Calculated properties

r2SCAN run on ZrSn2 in Cmcm, No. 63 (remark: without LO-TO splitting) finished: maximum zone-center phonon frequency (no LO-TO splitting) = 195 cm⁻¹
r2SCAN-L run on MnRhPtAl in F-43m, No. 216 finished: mean atomic volume = 14 Å^3/atom
HSE12 run on YZnGa in P63mc, No. 186, pressure: 12 GPa finished: mean atomic volume = 18 Å^3/atom
PBEsol run on Sc2InN in P63/mmc, No. 194, cell parameters taken from Y2InN finished: DOS near EF (about ±0.2 eV) = 0.696 states/eV per atom